DFT results

Task: estimate the DFT-LDA result for monoclinic ordered Mg0.5Zn0.5Hf2In3 (C2/m, #12) (remark: doubtful: it includes the strain energy of another functional's geometry).
Answer: formation energy referenced to the Cmmm phases of MgHf2In3 and ZnHf2In3 5.427 meV atom⁻¹